Calculated properties

When BaCaGa₄P₄ (P3̄m1) is calculated with PET-MAD-S 1.6 (machine-learned potential), the formation energy per atom is -0.78 eV atom⁻¹. We ran DFT (PBE) on Ni2In3 (P-3m1) and found that its density of states within about 0.2 eV of the Fermi energy is 0.350 states/eV per atom.